the reaction SiH2(CH3)2* → SiH2CH3* + CH3* on Ni(111) | RPBE//rev-vdW-DF2 (remark: not checked against measurements) | energy of reaction with all species adsorbed separately -0.71 eV
perovskite SrTiO3 with 1 Ba for Sr and 1 Hf for Ti in 8 formula units, one quasi-random cell, stress-free, space group R3, pseudocubic axes a ≤ b ≤ c | DFT-LDA (remark: not checked against measurements; the cell is polar, so this may be a frozen ferroelectric's response; omits the quantum motion that keeps real SrTiO3 non-polar; includes local shifts around the defects) | ionic contribution to the polarization based on formal charges 13.8 μC/cm²
an extra Cl atom in amorphous Al60Ti40, in one cell, at the highest saddle of the easiest endless path, with nearby atoms Al 2.24, Ti 2.35, Ti 2.42 Å away, without zero-point energy | r2SCAN meta-GGA (remark: not checked against measurements; a site's energy may be too low, if the glass itself settled; a most stable site has a host atom moved to another place, and a lower one may have been missed; for H in metallic glasses such barriers are mostly above the measured ones; a learned potential made the glass) | activation energy for diffusion 2.10 eV
RuAl in Pm-3m, cadmium atom occupying an aluminum lattice site | optB86b-vdW on r2SCAN geometries (remark: not checked against measurements) | dissolution energy of Cd with elemental bulk Cd and Al as reference states 2.91 eV